| Formula | Space group | Method | ΔHf [eV/atom] |
|---|---|---|---|
| trigonal Ti5NbAl2C4 (titanium niobium aluminum carbide) | P3m1 | r2SCAN+SOC | -0.90 |
| Ga5P3Sb2 | R3m | HSE06 | -0.33 |